Task: estimate the PET-OMAD-S (machine-learned potential) result for monoclinic mercury zinc sulfide HgZnS2 (space group P2, No. 3) (+2.4% strain applied along the [001] axis).
Answer: E_strained − E_unstrained 2.339 meV per atom and uniaxial normal stress (compression negative) 1.607 GPa

Q: What does MACE-MPA-0 (machine-learned potential) give for trigonal NiAs2O6 (space group P-31m, No. 162) (-1% biaxial strain parallel to (0001))?
A: The E_strained − E_unstrained is 2.955 meV per atom and the average in-plane stress (σ_xx + σ_yy)/2 (tensile > 0) is -4.674 GPa.